DFT results

| formula | space group | observed | functional | result |
|---|---|---|---|---|
| CuCoIn2Se5 | P1 | - | r²SCAN+rVV10 | enthalpy of formation -0.49 eV atom⁻¹ |
| caesium sulfide | P6_3/mmc | Cs2S (Pnma): bulk modulus = 6.7 GPa | r²SCAN+rVV10 | bulk elastic modulus 16 GPa |